MFM capacitor at V = 0 (film: Pca21 Hf0.5Zr0.5O2 (001), both electrodes: W (110)), 8 cation planes thick, ordered alloy, bcc W strained to fit the film, abrupt single-domain model, polarization counted from cubic fluorite, with 1/6 O removed for each outermost cation at its top interface, polarized away from the top interface
functional: PBEsol on r²SCAN+rVV10 geometries
remark: not checked against measurements
electric field across the film thickness (negative when opposing the polarisation): 1.6 MV/cm

short-circuited SrVO3/BaTiO3/SrVO3 (001) capacitor with a tetragonal P4mm film and SrO-terminated electrodes, film: 17 cation layers, termination: TiO2, electrodes: SrVO3 (cubic perovskite) strained to the film, model: abrupt single-domain
functional: r²SCAN+rVV10
remark: not checked against measurements; sensitive to spin; carriers spilled into the film in r2SCAN+rVV10, so barriers and fields reflect a pinned band edge, not the interface
electric field across the film thickness (negative when opposing the polarisation): -1.9 MV/cm

short-circuited SrIrO3/PbZr0.5Ti0.5O3/SrIrO3 (001) capacitor with a tetragonal P4mm film and SrO-terminated electrodes, 17 cation planes thick, ending in (Zr,Ti)O2, ordered alloy, cubic perovskite SrIrO3 strained to fit the film, abrupt single-domain model
functional: TASK on r²SCAN+rVV10 geometries
remark: not checked against measurements; sensitive to spin; a band edge is near the Fermi level in r2SCAN+rVV10, so carriers may spill into the film
electric field across the film thickness (negative when opposing the polarisation): -7.2 MV/cm

short-circuited TaN(111)/wz-Ga0.67Sc0.33N(0001)/TaN(111) heterostructure with each electrode terminated by its Ta plane, monodomain film with 8 cation planes, chemically ordered with the minority cation in zigzag chains, lattice mismatch taken up by straining the rocksalt TaN
functional: r²SCAN+rVV10
remark: not checked against measurements; the electrode is strained by up to 6.5%; an interface reacted
electric field across the film thickness (negative when opposing the polarisation): -3.9 MV/cm